Computed values

- MgNbNi2 in P4/mmm: DFT-r2SCAN V_zz at the Mg nucleus -0.05 ×10²¹ V/m², Mg quadrupolar asymmetry parameter η_Q 0.00, size of the Mg NMR quadrupolar coupling C_Q 0.256 MHz, maximum magnesium nuclear quadrupole resonance (NQR) frequency 0.077 MHz, V_zz at the Nb nucleus -2.08 ×10²¹ V/m², Nb quadrupolar asymmetry parameter η_Q 0.00